KNaTiO3 (C2/c), +1.5% uniaxial strain along [010]; GGA-PBEsol (remark: doubtful); harmonic average of the effective mass of holes over crystal directions: 2.401 mₑ
AlIn$_{2}$Sc$_{2}$N$_{5}$ (C2/m), +1.5% [010] uniaxial strain; GGA-PBE (remark: doubtful); harmonic average of the effective mass of holes over crystal directions: 0.727 mₑ
BaS2 (C2/c), +2.25% shear strain between [100] and [010]; r²SCAN (remark: doubtful); harmonic average of the effective mass of holes over crystal directions: 1.532 mₑ
Mg2SnSiN4 (Pc); GGA-PBE (remark: doubtful); harmonic average of the effective mass of holes over crystal directions: 1.999 mₑ
GeBi$_{3}$SbTe$_{7}$ (P3m1), at p = 1 GPa; GGA-PBE (remark: doubtful: the gap is so narrow that the bands may be inverted); harmonic average of the effective mass of holes over crystal directions: 0.052 mₑ
InAl3As4 (P-43m); GGA-PBE; harmonic average of the effective mass of holes over crystal directions: 0.191 mₑ
Zr$_{2}$Au$_{2}$Rb$_{2}$PN$_{3}$ (Fmm2); GGA-PBEsol; harmonic average of the effective mass of holes over crystal directions: 0.302 mₑ
SnZnSe2 (R3m); GLLB-SC; harmonic average of the effective mass of holes over crystal directions: 0.479 mₑ
Ti$_{3}$SnO$_{8}$ (P$\bar{4}$); GGA-PBEsol (remark: doubtful); harmonic average of the effective mass of holes over crystal directions: 2.856 mₑ
TiSi$_{3}$O$_{8}$ (P$\bar{4}$m2), uniaxial ε_[001] = +2%, ε$_{⊥}$ = 0; GGA-PBEsol (remark: doubtful); harmonic average of the effective mass of holes over crystal directions: 1.554 mₑ
Cd$_{2}$RbCsF$_{6}$ (Fm$\bar{3}$m), -2% [111] uniaxial strain; RPBE (remark: doubtful); harmonic average of the effective mass of holes over crystal directions: 1.003 mₑ
TiSi$_{2}$O$_{6}$ (C2), -1% [010] uniaxial strain; r²SCAN; harmonic average of the effective mass of holes over crystal directions: 2.773 mₑ; strain energy E$_{s}$: 0.451 meV per atom; longitudinal stress in uniaxial tension (+) or compression (−): -0.540 GPa